Calculated properties

compound & symmetry & case & theory & remark & result \\
\hline
the gas-phase dissociation c-C3F6⁻ → C3F5 (SMILES F[C]1C(F)(F)C1(F)F) + F⁻ & - & parent molecule: hexafluorocyclopropane & ωB97M-V//ωB97X-D3(BJ) & not checked against measurements & 0 K dissociation energy 1.91 eV \\
single gas-phase pair of neutral Cl and Pd atoms & - & lowest electronic state found, relative to the separate atoms & scalar-relativistic CCSD(T) & not checked against measurements & pair interaction energy at an interatomic distance of 1.3 Å 25.48 eV; pair interaction energy at an interatomic distance of 1.4 Å 15.30 eV; pair interaction energy at an interatomic distance of 1.5 Å 8.613 eV; pair interaction energy at an interatomic distance of 1.6 Å 4.235 eV; pair interaction energy at an interatomic distance of 1.8 Å -0.403 eV; pair interaction energy at an interatomic distance of 2 Å -2.284 eV \\
non-crystalline SiO$_2$ carrying 4.1 Si-CH$_3$ terminations per nm² of surface & - & O atom (in C2H4O2; bonded to H and C; donating an H bond to O) of reacted acetic acid (turned into C3H7O2 (with CH3 from the slab, on Si)), coverage 0.69 per nm² & r2SCAN+rVV10 & one small patch, and a learned potential made the glass; other products may be lower & oxygen–hydrogen bond length 0.97 Å; oxygen–carbon bond length 1.40 Å; d(H···O) of the donated H-bond 1.90 Å; height above the topmost non-hydrogen atom of the adsorbate-free surface -1.2 Å \\
the gas-phase ion-pair formation e⁻ + AsCl2(NHMe) → AsCl(NHMe)⁺ + Cl⁻ + e⁻ & - & - & CCSD(T)//ωB97X-D3(BJ) & not checked against measurements & thermochemical reaction threshold ΔE(0 K) 6.80 eV \\
bare (110) face of tungsten & - & reaction Mo(NtBu)2(NMe2)2 → Mo(NtBu)(NMe2)2* + NtBu* (Mo(NtBu)2(NMe2)2 = bis(tert-butylimido)bis(dimethylamido)molybdenum) at a full inhibitor layer of butanal (bound by butanal → C4H7O* + ½ H2; 4.0 per nm²), 1.48 nm² cell & optB88-vdW//r2SCAN+rVV10 & not checked against measurements; from a constrained structure, not a true saddle; its electronic state is in doubt & TS energy relative to separated reactants 5.75 eV; E$_a$ from the adsorbed state 6.74 eV; ΔE$_{TS}$, inhibited minus uninhibited surface, each at its best site 10.25 eV \\
amorphous InGaZnO4 (cooled at 3 K/ps) & - & In atom (with a share of the trapped electrons; neighbours O at 2.11, 2.21, 2.23 and 2.35 Å; nearest metal Zn at 2.58 Å; 2.5 Å from the defect) at interstitial H (charge -1; as a hydroxyl; nearest metals In at 2.5 Å, In at 2.5 Å, In at 2.7 Å, Zn at 2.8 Å and Zn at 2.8 Å) & LAK ΔSCF on r2SCAN geometries & not checked against measurements; a learned potential made the glass; it may ionize in a larger cell; metals trap two of the electrons, and in HSE06 such forms are almost never as stable as charge +1; includes a lasting rearrangement of the glass; without the cell's charged background, about 0.2 eV higher per unit of positive charge & In 3d chemical shift in binding energy, referenced to the average of all In sites in the defect-free film -0.81 eV \\
wurtzite Al0.67Sc0.33N with As on 4.17% of the anion sites & - & stress-free, one quasi-random Al32Sc16N46As2 cell & r2SCAN+rVV10 & - & Al effective coordination number 3.8; average length of bonds to Al 1.910 Å; Sc effective coordination number 3.9; average length of bonds to Sc 2.096 Å; N effective coordination number 3.8; average length of bonds to N 1.949 Å \\
Pca2₁ Hf$_{0.5}$Zr$_{0.5}$O$_2$ with 6.25% Ce on the cation sites & - & (111) film at 0% biaxial strain, one quasi-random Hf15Zr15Ce2O64 cell, single domain, axis 1 the long one and 3 along the polarization as counted from fluorite & r2SCAN+rVV10 & not checked against measurements & effective piezoelectric coefficient d$_{33}$,f of a clamped film along the film normal -2.64 pm/V \\
elemental silicon-I & - & $\mathrm{Bi_{Si}}$–$\mathrm{Si_{i}}$ pair, charge 0, Cs symmetry, atom: the defect's Si, with 4 Si and 1 Bi as neighbours & DFT (r2SCAN) & further local modes may be missing & maximum eigenvalue of the atom's 3×3 on-site Hessian block (all other atoms frozen) 14.8 eV/Å²; second-largest eigenvalue of the single-atom Hessian (all other atoms frozen) 9.85 eV/Å²; on-site IFC (softest axis, other atoms fixed) 8.73 eV/Å² \\
the reaction Zr(CH3)(Cp)* → Zr(CH3)* + (Cp)* on Si-terminated ZrSi2(021) (axes c < a < b) & - & - & harmonic transition-state theory on r2SCAN+rVV10//rev-vdW-DF2 & the same calculation in rev-vdW-DF2 missed its lab check on barriers & log₁₀ of the forward rate constant k$_f$ (s⁻¹) at 200 °C -9.2; log₁₀ of the forward rate constant k$_f$ (s⁻¹) at 300 °C -5.1; log₁₀ of the forward rate constant k$_f$ (s⁻¹) at 400 °C -2.1; lg(k$_{rev}$/s⁻¹) at 300 °C, site-normalised, unit coverages 3.9 \\
4H-carborundum & - & vanadium-on-Si substitution, on the quasi-cubic site of Si, net spin 1 μB at charge 0 and 2 μB at charge -1 & HISS & such barriers missed their lab check, and real ones can be far lower & classical barrier to electron trapping by the defect in charge state 0, from configuration-coordinate curves 0.99 eV; activation barrier for capture of an electron at charge 0, Marcus model 0.93 eV; height of the crossing point above the initial-state minimum in the configuration coordinate diagram, hole capture at q = -1 1.63 eV; Marcus barrier for valence-band hole capture by the -1 charge state 1.39 eV \\
freestanding 1T-HfS$_2$ monolayer with one Pt adatom & - & - & r2SCAN+rVV10 & - & thermodynamically stable charge state with the Fermi level at mid-gap 0.00 e \\
(2×1)-reconstructed Ge(100) surface with each dimer capped by one OH and one H and all OH on the same side of the row & - & band of the Ge-H stretch of GeH bonded to three Ge (4 modes per cell), 1.3 nm² cell & r2SCAN+rVV10 & - & ω$_{harm}$ (intensity-weighted mean) 2072 cm-1; anharmonic wavenumber estimated from a Morse potential 1991 cm-1; harmonic wavenumber with deuterium substituted for hydrogen 1475 cm-1 \\
bare TiN(100) & - & surface N atom (bonded to 5 Ti, and to Mo of the adsorbate; 0.1 Å below the adsorbate-free surface's top heavy atom) beside the adsorbed product of the step MoO2Cl* → MoO2* + Cl* (earlier: MoO2Cl2 dissociates at its bond to Cl), coverage 0.86 per nm² & RPBE ΔSCF on r2SCAN+rVV10 geometries & its lab check passed, but had no case like this; the product may have lower forms & N 1s BE (vs. E$_F$, one-point calibration to experiment) 397.70 eV; N 1s core-level shift with respect to the substrate line 0.48 eV \\
gaseous Nb(NtBu)F & - & name: (tert-butylimido)fluoroniobium & B2GP-PLYP-D3(BJ)//ωB97X-D3(BJ) & the singlet is spin-contaminated, so the true gap is probably about twice this & singlet energy relative to the triplet (without ZPE) 0.17 eV \\
gas-phase dissociative electron attachment e⁻ + As(SiMe3)Cl2 → As(SiMe3)Cl⁻ + Cl & - & - & B2GP-PLYP-D3(BJ)//ωB97X-D3(BJ) & not checked against measurements & thermochemical reaction threshold ΔE(0 K) 1.49 eV \\
gaseous SiH(NEt2) & - & name: (diethylamido)hydridosilicon & r2SCAN-D4//ωB97X-D3(BJ) & not checked against measurements; more diffuse functions might bind the anion more & adiabatic electron affinity 0.29 eV; vertical detachment energy of the anion 0.33 eV \\
gas-phase RuH$_2$(PF$_3$)$_3$ + H$_2$ → RuH$_4$(PF$_3$)$_3$ oxidative addition transition state & - & singlet path, step 2 of 2 & ωB97X-D3(BJ) & - & unsigned imaginary frequency ν$_i$ 53 cm-1; total Hirshfeld charge of the reactant 1 fragment 0.09 e \\
β-Si3N4(0001) with 6.0 OH and 6.0 NH per nm², after replacing 6.0 OH per nm² by F & - & removal of one surface atom as SiF4(g), 1.50 nm² cell & r2SCAN+rVV10 & not checked against measurements; an upper bound; the starting surface has a lower form & E$_{removal}$ (easiest site found, any ligands from the surface) 8.90 eV \\
N on O's site in amorphous In-Ga-Zn oxide (In:Ga:Zn = 1:4:1) & - & at an O site originally bonded to Ga at 1.82 Å, Ga at 1.83 Å, Zn at 2.02 Å & DD-PBE0 & a learned potential made the glass; not checked against measurements, and a related check on crystals missed; one site in one model; includes a lasting rearrangement of the glass & (+/−) defect level below the bottom of the conduction band 1.40 eV; (+/−) defect level above the top of the valence band 2.75 eV \\
ZnS & F-43m & slip by 1/6[11-2] on (111), in the glide set, with 10×10²⁰ free holes per cm³ & LDA on r2SCAN geometries & not checked against measurements & unstable stacking-fault energy, relaxed only along the normal 818 mJ/m²; γ-surface energy at the full slip vector, atoms relaxed only perpendicular to the slip plane 17.9 mJ/m² \\
H-terminated Ge(110) & - & neutral Sn atom on Ge's site, 1.36 nm² cell & r2SCAN+rVV10 & - & average length of the bonds to the host lattice formed by tin in the topmost atomic plane 2.60 Å; average bond distance ⟨r⟩ to the surrounding host atoms for Sn in the second atomic plane 2.60 Å; mean Sn–host bond length with Sn two atomic layers below the topmost layer 2.58 Å; mean length of the Sn atom's bonds to the host (in the fourth atomic layer) 2.58 Å; d$_{avg}$ of the Sn–host bonds with Sn in atomic layer 6 2.58 Å \\
BN & F-43m & vacancy of B, charge -2, spin 1/2, about C3v symmetry & r2SCAN on HSE06 geometries & - & sum of B atomic spin populations -0.03 electrons; sum of N atomic spin populations 1.02 electrons \\
iridium & Fm-3m, No. 225 & unsupported (111) film with a thickness of 1.11 nm, made, 5 atomic layers, with 7.8 Cl atoms/nm² adsorbed in an ordered layer on the top face, 300 K, current along [1-21] & PBEsol + non-self-consistent spin-orbit coupling on rescaled r2SCAN geometries & not checked against measurements; the adsorbed atoms are so close that they probably repel and overlap & width-normalised ballistic conductance for a chemical potential shift of -0.2 eV 20.7 G₀/nm; width-normalised ballistic conductance for a chemical potential shift of -0.1 eV 21.0 G₀/nm; width-normalised ballistic conductance for a chemical potential shift of +0.1 eV 19.9 G₀/nm; width-normalised ballistic conductance for a chemical potential shift of +0.2 eV 19.4 G₀/nm \\
CH$_3$CCH$_2$ adsorbed on the Al/Ir-terminated IrAl(110) surface & - & - & optB88-vdW//rev-vdW-DF2 & the same calculation in rev-vdW-DF2 missed its lab check & ΔE$_{form}$ (ref. CH$_4$(g) and H$_2$(g)) 2.42 eV \\
organosilica glass (SiCOH) with equimolar CH3 and Si (model composition Si$_{22}$C$_{22}$O$_{33}$H$_{66}$) & - & reaction Si-O + HCl → Si-Cl + H-O of one molecule with one Si-O bond, at one 1.63 Å bond picked as typical, with the attacked Si bonded to 3 O and 1 C, and the leaving O to 2 Si at an angle of 145° to the bond & transition-state theory on r2SCAN+rVV10 & not checked against measurements; the glass is a bond-switching model; rough, as the saddle's unstable mode wasn't resolved; no tunnelling or back reaction & pre-exponential factor including the ZPE term at 25 °C (log10 of the value in s⁻¹) 10.9; base-10 logarithm of the unimolecular rate constant in s⁻¹ for reaction of the pre-reactive complex at 400 °C -1.9; log₁₀ k$_{eff}$ (effective rate per bond in s⁻¹, equilibrium with 1 bar gas, 400 °C) -5.2; pre-exponential factor including the ZPE term at 400 °C (log10 of the value in s⁻¹) 11.4; base-10 logarithm of the unimolecular rate constant in s⁻¹ for reaction of the pre-reactive complex at 900 °C 3.9; log₁₀ k$_{eff}$ (effective rate per bond in s⁻¹, equilibrium with 1 bar gas, 900 °C) -0.7 \\
Y-substituted wurtzite GaN (41.7% cation-site substitution) & - & stress-free, one quasi-random Ga28Y20N48 cell, lowest unconstrained path found for polarization reversal in 48 formula units & DFT-PBEsol & not checked against measurements & polarization switching barrier 43.1 meV per formula unit \\
amorphous TiO$_2$ film surface with an areal OH density of 4.1/nm² & - & reaction O-[C4H12NSi]* + MoCl5 → O-MoCl4* + [C4H12NSi]Cl* at a full inhibitor layer of bis(dimethylamino)dimethylsilane (bound by SiMe2(NMe2)2 + H* → SiC4H12N* + C2H7N; 2.0 per nm²), 1.46 nm² cell & optB88-vdW//r2SCAN+rVV10 & not checked against measurements; one patch of a glass that a learned potential made; the adsorbed precursor is ionized, so this holds only at about one per cell & E$_a$ from the adsorbed state 1.08 eV \\
adsorbate-free Mo (110) facet & - & C atom (in C4H10Al; bonded to 2 H, C and Al, and to Mo of the surface) of reacted AlEt3 (split into C4H10Al (on Mo) and C2H5 (on Mo)), coverage 0.89 per nm² & RPBE ΔSCF on r2SCAN+rVV10 geometries & not checked against measurements; other products may be lower & core-level C 1s binding-energy shift (relative to C bonded to 2 H, C and Al in gaseous AlEt3, after adding the adsorbate-free surface's work function) -1.21 eV \\
gaseous MgFCl & - & name: chlorofluoromagnesium & CCSD(T)//ωB97X-D3(BJ) & - & ionisation energy (vertical) 11.84 eV \\
a-In–Ga–Zn–O with cation ratio In:Ga:Zn = 5:1:6 & - & Zn atom (bonded to 4 O; 3.74 Å from the defect) at an O vacancy holding one H (charge +1; as H on metal; the missing O was bonded to 1 In, 1 Ga and 1 Zn; nearest metals Ga at 1.8 Å, Zn at 2.0 Å, In at 2.5 Å, Zn at 3.3 Å and In at 3.8 Å) & HSE06 on r2SCAN geometries & such values missed their lab check; a learned potential made the glass & ⁶⁷Zn NQCC (C_Q) 38.8 MHz \\
aqueous cleavage of the Ga-O bond of Ga(OH)2(H2O)-OZn(OH)(H2O)2 (a cluster model of an oxide of In, Ga, Zn or Sn, such as IGZO or ITO) by HF2⁻ & - & 3 further explicit waters, etchant at 1 mol/L, a path on which the metal first binds the new group & LC-ωPBE-D3(BJ)/SMD//B3LYP-D4 & this method missed its lab check; the change with temperature is unreliable; the metal has fewer neighbors than in many solids, so may react far more easily than its film; the metal may hold too few waters; ωB97M-V's barriers on metals are below measured ones; forms with a further bridge, which can be much lower, were left out & log10 k (Eyring, per bond, k in s⁻¹, 80 °C, 1 M etchant) 9.1 \\